crystal	case	theory	remark	Cl 2p3/2 XPS peak position on a binding-energy scale zeroed at the adsorbate-free surface's vacuum level and calibrated with one measured line [eV]
F-terminated Si(100)-(2×1) (one F per dimer atom)	Cl atom (bonded to Si of the surface) of reacted ZrCl4 (split into Cl3FZr (with F from the slab, on F) and Cl (on Si)), surface coverage 0.85 nm⁻²	PBEsol ΔSCF on r2SCAN+rVV10 geometries	its lab check passed, but had no case like this; other products may be lower	205.02